| formula | symmetry | case | method | remark | result |
|---|---|---|---|---|---|
| gaseous SiH2(CF3) | - | name: dihydrido(trifluoromethyl)silicon | binary-encounter-Bethe (BEB) theory on G0W0 levels//ωB97X-D3(BJ) | not checked against measurements | σ_ion (total, electron impact, 70 eV) 8.56 Å²; σ_ion (total, electron impact, 100 eV) 8.76 Å²; σ_ion (total, electron impact, 200 eV) 7.54 Å²; σ_ion (total, electron impact, 500 eV) 4.76 Å²; σ_ion (total, electron impact, 1000 eV) 2.98 Å² |
| bare Si(111), with adatoms and rest atoms (2×2) | - | surface Si atom (bonded to 3 Si, and to Zr of the adsorbate; 0.3 Å above the adsorbate-free surface's top heavy atom) beside reacted ZrCl4 (split into Cl3Zr (on Si) and Cl (on Si)), adsorbed at a surface density of 0.65 × 10¹⁴ per cm² | PBEsol ΔSCF on r²SCAN+rVV10 geometries | its lab check passed, but had no case like this; the real surface's full reconstruction is left out; other products may be lower | Si 2p3/2 binding energy (referenced to the vacuum level of the adsorbate-free surface, calibrated to one measured line) 104.57 eV; Si 2p3/2 core-level shift with respect to the substrate line 0.35 eV |
| gas-phase reaction Ti(NH2)Br3 + NH3 → Ti(NH2)2Br2 + HBr | - | - | ωB97X-D3(BJ) | - | d(Ti-Br) for the reacting bond of reactant 1 2.33 Å; BO_Mayer(Ti–Br) of the reacting bond in reactant 1 1.14; Hirshfeld charge of Ti in the first reactant 0.39 e; second reactant's reacting H–N bond length 1.01 Å; Mayer bond order (MBO) of the reactive H–N bond in the second reactant 1.00 |
| amorphous Ga-Zn mixed oxide with a molar Ga-to-Zn ratio of 5:1 | - | O atom (bonded to 1 Ga and 2 Zn; 3.47 Å from the defect) at interstitial H (charge -1; as a hydroxyl; nearest metals Ga at 2.5 Å, Ga at 2.8 Å, Ga at 2.8 Å, Ga at 2.8 Å and Zn at 3.2 Å) | HSE06 on r²SCAN geometries | such values missed their lab check; a learned potential made the glass; metals trap two of the electrons | electric quadrupole coupling constant C_Q of the O-17 nucleus 4.85 MHz |
| hydroxyl-terminated α-Al2O3(0001), 15.3 bridging OH per nm² | - | reaction O-WCl4* + H2O → O-WCl3(OH)* + HCl (co-reactant's ligand exchange; following O-H* + WCl5 → O-WCl4* + HCl; the grafted W is bonded to one O of the surface), surface cell area 1.37 nm² | rev-vdW-DF2//r²SCAN+rVV10 | r2SCAN+rVV10 missed its lab check on barriers | Ea (relative to the adsorbed state) 0.78 eV; saddle-point energy relative to the separated reactants 0.18 eV; ΔE‡_rev (adsorbed products) 0.47 eV; overall energy barrier including desorption (largest rise from any state to a later one) 0.83 eV |
| amorphous InGaZnO_x (In/Ga/Zn molar ratio 5/1/6) | - | O atom (bonded to 1 In, 1 Ga and 2 Zn; 2.58 Å from the defect) at interstitial H (charge -1; as H on metal; nearest metals In at 1.9 Å, In at 2.1 Å, Zn at 2.7 Å, Zn at 2.9 Å and In at 3.1 Å) | LAK on r²SCAN geometries | such values missed their lab check; a learned potential made the glass; usually not the lowest form at this charge | electric quadrupole coupling constant C_Q of the O-17 nucleus -3.87 MHz |
| I on Se's site in free-standing monolayer InSe | - | - | r²SCAN+rVV10+SOC | such values missed their lab check | (-/+) CTL above the VBM 1.68 eV; (-/+) CTL below the CBM 0.37 eV; vacuum-aligned ε(+1/-1) -4.56 eV |
| carborundum | F-43m, no. 216 | Si-site Sn in the core of the 90° Si-core Shockley partial, Burgers vector 1/6⟨112⟩, line along ⟨110⟩, glide plane (111), core structure: glide set, with the double-period reconstruction, one defect per 12.3 Å of line | r2SCAN | - | nearest-neighbor distance of Sn in bulk, q = 0 2.09 Å; q_Löwdin(Sn), bulk, defect charge 0 1.09 e; relaxation volume in the bulk, charge state 0 9.6 Å^3 |
| entrance complex for the TaF4 + GeH3F abstraction channel of the gas-phase TaF5 + GeH3 reaction | - | total electron spin 1/2 | PBE0-D3(BJ)//ωB97X-D3(BJ) | not checked against measurements; strong spin-orbit coupling is left out | H − H(separated reactants) at 298 K -20.6 kJ/mol |
| gaseous NbCl5(py) | - | name: pentachloro(pyridine)niobium | binary-encounter-Bethe (BEB) theory on G0W0 levels//ωB97X-D3(BJ) | not checked against measurements | σ_ion (total, electron impact, 12 eV) 1.09 Å²; σ_ion (total, electron impact, 15 eV) 5.67 Å²; σ_ion (total, electron impact, 20 eV) 14.0 Å²; σ_ion (total, electron impact, 30 eV) 25.2 Å²; σ_ion (total, electron impact, 50 eV) 33.8 Å²; σ_ion (total, electron impact, 70 eV) 35.4 Å² |
| aqueous cleavage of the Si-O bond of Si(CH2CH2CF3)(OH)2-OSiH3 (a cluster model of a low-k film or a silane's monolayer) by HF with H3O⁺ | - | 3 extra explicit H2O, [preassociated etchant] = 1 M, associative mechanism | ωB97M-V/C-PCM//B3LYP-D4 | this method missed its lab check | free energy of the Si–O bond-breaking transition state TS4 relative to the isolated reactants at 25 °C 49.2 kJ/mol; Gibbs energy ΔG of the post-reactive complex relative to the reactants at infinite separation (25 °C) 21.7 kJ/mol |
| solid Gd(bipy)(hfac)3 | - | ordered P-1 representation of a disordered molecular crystal, 4-formula-unit primitive cell, hypothetically packed as in the analogous Tb compound | PBE0-D4//rev-vdW-DF2 | the same calculation in rev-vdW-DF2 missed its lab check on differences between like compounds | electronic energy change on sublimation (no vibrational terms) 145.7 kJ/mol; heat of sublimation at 298 K (approximated as static energy − 2RT) 140.7 kJ/mol; ΔE_disp (D4 part of the static sublimation energy) 172.9 kJ/mol |